| compound | space group | system | theory | remark | result |
|---|---|---|---|---|---|
| ordered In0.25Ga0.75P | Amm2, #38 | nitrogen-on-phosphorus substitution (next to 4 Ga), sublattice concentration 1/16 | LDA | doubtful: it includes the strain energy of another functional's geometry | substitution energy 0.8 eV |
| AgCu3Au4Sn4 intermetallic | C2/m, #12 | (0 1 0) face, t_film = 13.1 Å | r2SCAN+D3(BJ)-ATM | - | surface energy 1.0 J/m² |
| LaPdAuSn2 | P4/nmm | (100) surface, 9.2 Å film | r2SCAN+SOC | - | density of states within about 0.2 eV of the Fermi level 0.565 states/eV per atom |
| Y2Co4Si3P | P4mm, #99 | - | PBEsol | - | density of states within about 0.4 eV of the Fermi level 0.642 states/eV per atom; largest spin moment on one atom 0.256 μB |
| TaRhNiZn intermetallic | I-4m2, #119 | (1 0 0) face, t_film = 7.7 Å | r2SCAN | - | density of states within about 0.2 eV of the Fermi level 0.590 states/eV per atom |
| Zr3CoNi2Al3 intermetallic | P-62m, #189 | (10-10) face, t_film = 11.7 Å | r2SCAN | - | surface energy 2.2 J/m² |
| B19 TiPd | Pmma, #51 | (1 0 0) face, t_film = 13.6 Å | HSE12s | - | density of states within about 0.2 eV of the Fermi level 0.801 states/eV per atom |
| Ta4ZnC2P | P-6m2, #187 | gallium-on-zinc substitution, sublattice concentration 1/4 | WC | - | density of states within about 0.4 eV of the Fermi level 0.326 states/eV per atom |
| SrPtGa3 intermetallic | Cmcm, #63 | (1 0 0) face, t_film = 12.6 Å | GAM | doubtful | density of states within about 0.2 eV of the Fermi level 0.385 states/eV per atom |
| TeBr4 | P-1 | neutral Te vacancy, 30-atom cell | rVV10 | - | mean outward shift of the defect site's first shell of neighbours -0.130 Å; largest shift of a host atom 2.327 Å |
| lanthanum aluminum tantalum oxide LaAlTa2O8 | Cm, #8 | neutral aluminum self-interstitial, 24-atom supercell | EV93 | - | net spin moment of the cell 1.002 μB; largest spin moment on one atom 0.351 μB |
| lanthanum iron silicide LaFeSi2 | R-3m, #166 | (11-20) face, t_film = 3.9 Å | PBEsol | - | work function 3.7 eV |
| Sn2TiS4TeSe | Cm | - | r2SCAN+rVV10 | doubtful: it includes the strain energy of another functional's geometry | formation energy -0.7 eV per atom |
| ordered Mg0.125Cd0.125Zn0.75O | P3m1, #156 | neutral vacant oxygen site (site 4 of 4), 32-atom supercell, elemental reference states | MACE-MPA-0 (machine-learned potential) | - | formation energy 3.8 eV |
| barium calcium bismuth oxide Ba2CaBiO6 | R-3, #148 | (11-20) face, t_film = 6.1 Å | PBEsol | - | density of states within about 0.2 eV of the Fermi level 1.129 states/eV per atom |
| ordered Al0.5In0.5SiS3 | P312, #149 | - | rev-vdW-DF2 | - | mean electron effective mass 0.22 electron masses |